Calculated properties

According to LAK ΔSCF on r²SCAN geometries, an O atom (neighbours Zn at 1.85 Å (which has 3 O), Ga at 1.92 Å (4 O), Zn at 2.14 Å (4 O), In at 2.41 Å (6 O); 1.92 Å from the defect) at an O vacancy (charge +2; the missing O was bonded to 1 Ga and 2 Zn; nearest metals Zn at 2.0 Å, Zn at 2.0 Å, Ga at 2.6 Å, Ga at 2.9 Å and In at 3.7 Å) in amorphous InGaZnO4 (remark: not checked against measurements; a learned potential made the glass; includes a lasting rearrangement of the glass; without the cell's charged background, about 0.2 eV higher per unit of positive charge) has an O 1s core-level binding energy shift relative to the O average in the defect-free film of 0.24 eV.